First-principles data

With r2SCAN+rVV10, we obtain for Ta8HgSe (space group P4/nmm) a net magnetic moment of 0.00 μB/atom.
Calculations on LiSbO3 (space group C2/m) with DFT-HSE06 yield a calculated least direct gap of 4.82 eV.
With DFT-r2SCAN, we obtain for Fe4HfAs2 (space group P4_2/mnm, tetragonal) a density of 9.42 g/cm³, an energy above competing phases of 91 meV/atom, a cohesive energy of 4.67 eV/atom and a states at Fermi level of 0.59 per eV per atom.
Calculations on Np3Co2Si4 (space group C2/m) with DFT-r2SCAN yield a net magnetic moment of 0.00 μB/atom.
Calculations on GdH3 (space group P63/mmc) with DFT-r2SCAN yield a density of 6.63 g/cm³, an energy above competing phases of 7 meV/atom, a cohesive energy of 3.42 eV/atom and a states at Fermi level of 0.01 per eV per atom. In experiments on GdH3 (P-3c1), the density is 6.57 g/cm³.
With DFT-PBE, we obtain for Au2Cs12S5 (space group Imm2, orthorhombic) a formation energy of -0.85 eV/atom.
Calculations on H2Cl2O5 (space group P1) with r2SCAN+D4 yield a density of 2.06 g/cm³.
Calculations on Au3Ca3Sb4 (space group I-43d, cubic) with DFT-PBE yield a formation energy of -0.66 eV/atom.